{"formula": "Hg₄MgSeTe₄(100)", "sg": "Imm2", "case": "9.1 Å thick film", "xc": "HISS", "calculated E_g^dir [eV]": 1.720}
{"formula": "ZnAg₂Ca₃(100)", "sg": "Cmmm", "case": "5.1 Å thick film", "xc": "r2SCAN meta-GGA", "remark": "doubtful: it includes the strain energy of another functional's geometry", "surface energy per unit area [J/m^2]": 0.6}
{"formula": "orthorhombic inverse perovskite Sr₃SiO(100)", "case": "14.1 Å thick film", "xc": "HSE06 hybrid DFT", "surface energy per unit area [J/m^2]": 0.6}
{"formula": "Sn₂Hf₂S₅Se₃", "sg": "Pm", "case": "As-on-S substitution (AsS) (site 2 of 5), 1 out of 10", "xc": "r²SCAN+rVV10", "calculated maximum gap around the Fermi energy [eV]": 0.260, "calculated energy separation between the highest filled and lowest empty states [eV]": 0.000}
{"formula": "Pd₂Ag₆Ru", "sg": "Immm", "xc": "GGA-PBEsol", "atomic volume [A^3/atom]": 16}
{"formula": "wolframite-type VFeO₄", "xc": "PET-OMat-S (machine-learned potential)", "remark": "not the ground state", "polycrystalline shear modulus in the Voigt-Reuss-Hill approximation [GPa]": 55.03, "modulus of elasticity (Hill average) [GPa]": 150.5, "ν (Hill average)": 0.367, "longitudinal sound velocity v_l (polycrystalline) [km/s]": 7.565, "isotropic aggregate V_S [km/s]": 3.462, "elastic Debye temperature θ_D [K]": 534.0}
{"formula": "SnCdAg₂S₃Se", "sg": "Cm", "xc": "TASK", "strong-absorption onset (α = 10 μm⁻¹) [eV]": 2.540, "reflectivity at 589 nm [%]": 19.56, "589 nm refractive index": 2.558, "extinction coefficient κ (λ = 589 nm)": 0.249, "193 nm refractive index": 2.160, "extinction coefficient κ (λ = 193 nm)": 1.140}
{"formula": "InZn₂La₂(100)", "sg": "P4/mbm", "case": "7.2 Å thick film", "xc": "r²SCAN+SOC", "surface energy per unit area [J/m^2]": 1.0}
{"formula": "Ga₃VTi₄", "sg": "I4/mmm", "case": "Cd-on-Ga substitution (Cd_Ga) (8-fold site), 1 out of 12", "xc": "r2SCAN meta-GGA", "length of lattice vector a [Å]": 4.419, "lattice constant c [Å]": 12.71, "average distance from the impurity site to the 8 nearest atoms [Å]": 2.764, "relative change in volume per atom [%]": 1.199}
{"formula": "NiPtSr₆", "sg": "P3̄1c", "case": "Ir-on-Pt substitution (IrPt), 1 out of 4", "xc": "r²SCAN+rVV10", "near-Fermi-level density of states (DOS, window half-width ≈ 0.4 eV) [states/eV per atom]": 0.618}
{"formula": "Ti₂Zr₂HfN₅", "sg": "Immm", "case": "neutral Ti-on-Zr antisite (TiZr), 50-atom cell, chemical potentials of the pure elements", "xc": "MACE-MPA-0 (machine-learned potential)", "energy of formation [eV]": 0.0}
{"formula": "AlRbSbH(112̄0)", "sg": "R3m", "case": "17.5 Å thick film", "xc": "r²SCAN+SOC", "remark": "doubtful: it includes the strain energy of another functional's geometry", "surface energy per unit area [J/m^2]": 0.4}